Simulation summary

compound & symmetry & case & functional & computed E_gap [eV] \\
\hline
Al₂Mg₃O₆ & R3m, No. 160 & in the unit cell of Mg₃Ga₂O₆ & HSE06 & 5.0 \\
Zn₂CdS₂Te & P3m1, No. 156 & - & TASK & 1.6 \\
AlGa₄P₅ & I4̄, No. 82 & - & M06-2X & 4.3 \\
AgNiMg₂ & Fm3̄m, No. 225 & in the unit cell of Mg₂PtAg & WC & 0.0 \\
CuLaS₂ & P3m1, No. 156 & under +1.5% shear between [0001] and [11̄00] & BEEF-vdW & 1.8 \\
GaAl2P2As & P3m1 & +1% uniaxial strain along [11-20] & HSE06 & 2.0 \\
NbLaBa₂O₆ & I4/m, No. 87 & - & MN12-SX & 4.8 \\
PdZr₂N & P6₃/mmc, No. 194 & - & HISS & 0.0 \\